Q: What does PBEsol ΔSCF on r2SCAN+rVV10 geometries give for a surface Hf atom (bonded to 6 O, and to N of the adsorbate; 1.0 Å below the adsorbate-free surface's top heavy atom) beside reacted HfCp(NMe2)3 (turned into C11H24HfN3 (with H from the slab, on Hf and O)) on hydroxylated monoclinic HfO2(001) surface (7.6 bridging OH/nm²) (areal coverage of 0.95 per square nanometer) (remark: its lab check passed, but had no case like this; other products may be lower; less sure for a transition metal in a compound)?
A: The ΔE_B(Hf 4f7/2) relative to the substrate line is 0.17 eV.